orthorhombic TiTaSiGe in Pmm2, no. 25
functional: r2SCAN
energy of formation: -0.3 eV/atom

rhombohedral Sr2ScRuO6 in R-3, no. 148
functional: MACE-MPA-0 (machine-learned potential)
energy of formation: -2.6 eV/atom

Ba2MgBr6 in P-3m1
functional: PET-MAD-S 1.6 (machine-learned potential)
energy of formation: -2.3 eV/atom

monoclinic BiSbTe3 in P2/m, no. 10
functional: r2SCAN+rVV10
remark: doubtful: it includes the strain energy of another functional's geometry
energy of formation: -0.2 eV/atom

cubic Mo4GaSe8
functional: PBEsol
energy of formation: -0.6 eV/atom

Ge4Se3S in Pm-3m
functional: BLYP
remark: doubtful: it includes the strain energy of another functional's geometry
energy of formation: -0.1 eV/atom

trigonal VMoN2 in P-3m1, no. 164
functional: PBEsol
energy of formation: -0.9 eV/atom

cubic ScCl2 in Fm-3m, no. 225
functional: PET-OMat-S (machine-learned potential)
energy of formation: -1.8 eV/atom